Computed values

Formula, Space group, System, Theory, Remark, Result
TaVC2, R-3m, "(11-20) surface, 9.2 Å film", DFT-PBE, -, N(E) within ~0.2 eV of EF 0.472 states/eV per atom
Ni6SiSe2(100) surface, "I4mm, no. 107", 5.3 Å thick film, DFT-PBEsol, -, N(E) within ~0.2 eV of EF 0.917 states/eV per atom
AgIn, P-6m2, "(11-20) surface, 4.8 Å film", DFT-PBEsol, doubtful, N(E) within ~0.2 eV of EF 0.541 states/eV per atom
B2 MgAg(110) surface, "Pm-3m, no. 221", 13.9 Å thick film, PBEsol+D3, -, N(E) within ~0.2 eV of EF 0.360 states/eV per atom
NiAs-type BiNi, "P63/mmc, no. 194", -, PW91, -, N(E) within ~0.2 eV of EF 0.618 states/eV per atom; mean Fermi velocity ⟨vF⟩ 6.375 10⁵ m/s
YVSi2 (yttrium vanadium silicide), "Pmc21, no. 26", "(010) facet, 5.4 Å thick film", DFT-PBE, -, N(E) within ~0.2 eV of EF 1.330 states/eV per atom
TiTaAlC (titanium tantalum aluminum carbide), "P63mc, no. 186", -, DFT-PBE, -, N(E) within ~0.2 eV of EF 0.340 states/eV per atom
intermetallic TiTaRu2(110) surface, "P4/mmm, no. 123", 4.3 Å thick film, r2SCAN+rVV10, -, N(E) within ~0.2 eV of EF 0.767 states/eV per atom
SnGe3, R3m, -, r2SCAN+rVV10, -, N(E) within ~0.2 eV of EF 0.049 states/eV per atom
Te(100) surface, "Cmmm, no. 65", 4.5 Å thick film, DFT (r2SCAN), doubtful, N(E) within ~0.2 eV of EF 0.939 states/eV per atom
WSnO4 (tungsten tin oxide), "Cmmm, no. 65", "(100) facet, 10.2 Å thick film", RPBE, -, N(E) within ~0.2 eV of EF 0.391 states/eV per atom
Al2NP(10-10) surface, "R-3m, no. 166", 5.5 Å thick film, revPBE, "doubtful: the k-mesh, or the interpolation on it, may be too coarse", N(E) within ~0.2 eV of EF 0.258 states/eV per atom
ZnSnPAs, R3m, -, DFT-PBEsol, -, N(E) within ~0.2 eV of EF 0.125 states/eV per atom
CaF2-type NiSi2(111) surface, -, 15.6 Å thick film, DFT-PBEsol, -, N(E) within ~0.2 eV of EF 0.318 states/eV per atom
Cu2ZrP2 (copper zirconium phosphide), "P-3m1, no. 164", -, MS2, -, N(E) within ~0.2 eV of EF 0.128 states/eV per atom
Ru3Rh4, C2/m, "(100) surface, 13.4 Å film", DFT-PBEsol, -, N(E) within ~0.2 eV of EF 1.332 states/eV per atom
hcp Pd(0001) surface, "P63/mmc, no. 194", 9.1 Å thick film, DFT-PBEsol, -, N(E) within ~0.2 eV of EF 2.250 states/eV per atom
CuPt, P4/mmm, "(110) surface, 3.9 Å film", DFT-PBEsol, -, N(E) within ~0.2 eV of EF 1.143 states/eV per atom
intermetallic AgAl5(100) surface, "C2/m, no. 12", 7.0 Å thick film, DFT (r2SCAN), -, N(E) within ~0.2 eV of EF 0.476 states/eV per atom
TiH2 (titanium hydride), -, "(111)-oriented film, ≈8 Å thick, H → F substitution at the outermost H sites", DFT-PBEsol, -, N(E) within ~0.2 eV of EF 0.641 states/eV per atom
TiSn2Se6 (titanium tin selenide), "C2/m, no. 12", -, DFT (r2SCAN), -, N(E) within ~0.2 eV of EF 0.186 states/eV per atom
pyrite-type PdSe2(001) surface, -, 12.5 Å thick film, PBE+rVV10L, -, N(E) within ~0.2 eV of EF 0.455 states/eV per atom
Al, -, "(0001) film, about 7 Å thick, with In for the outermost Al", BLYP, doubtful, N(E) within ~0.2 eV of EF 0.433 states/eV per atom
NiSe (nickel selenide), "R3m, no. 160", "(11-20) facet, 4.9 Å thick film", DFT-PBEsol, -, N(E) within ~0.2 eV of EF 0.720 states/eV per atom
W(110) surface, "Im-3m, no. 229", 13.4 Å thick film, DFT-PBE, -, N(E) within ~0.2 eV of EF 0.613 states/eV per atom
Heusler LuCu2In(110) surface, "Fm-3m, no. 225", 4.6 Å thick film, DFT-PBE, -, N(E) within ~0.2 eV of EF 0.582 states/eV per atom
Li2AgCd, F-43m, -, DFT-PBEsol, -, N(E) within ~0.2 eV of EF 0.357 states/eV per atom; mean Fermi velocity ⟨vF⟩ 9.435 10⁵ m/s; VRH shear modulus G 13.33 GPa; Young's modulus (Voigt–Reuss–Hill average) 36.68 GPa; elastic tensor component C11 52.84 GPa; elastic tensor component C12 47.63 GPa
Hf2ZrSe3Te3, "Cm, no. 8", "ultrathin sheet, 1-layer", PBE+D3(BJ), -, N(E) within ~0.2 eV of EF 0.203 states/eV per atom
TiRuO4, P-421m, "(100) surface, 9.3 Å film", DFT-PBEsol, -, N(E) within ~0.2 eV of EF 0.692 states/eV per atom
TaN, P63/mmc, -, r2SCAN+rVV10, -, N(E) within ~0.2 eV of EF 0.236 states/eV per atom; mean Fermi velocity ⟨vF⟩ 5.118 10⁵ m/s
ordered PtGe0.5Si0.5(100) surface, "Pmn21, no. 31", 7.3 Å thick film, DFT (LDA), -, N(E) within ~0.2 eV of EF 0.402 states/eV per atom
ordered Ta0.5Nb0.5N(100) surface, "Imm2, no. 44", 4.4 Å thick film, DFT-PBEsol, -, N(E) within ~0.2 eV of EF 0.813 states/eV per atom